Calculated properties

| formula | space group | system | method | result |
|---|---|---|---|---|
| SrGaAlS₄ | P4/nbm | - | HSE | volume 24 Å³/atom |
| Pb₂CdSTe₂(11-20) | P-3m1 | 8.7 Å thick film | LDA | calculated smallest direct gap 1.162 eV |